Calculated properties

compound & symmetry & method & formation enthalpy [eV atom⁻¹] \\
\hline
ZrTa$_{3}$W$_{4}$ & #229 & r²SCAN & 0.03 \\
Hf$_{5}$Al$_{3}$N & #193 & r²SCAN & -0.74 \\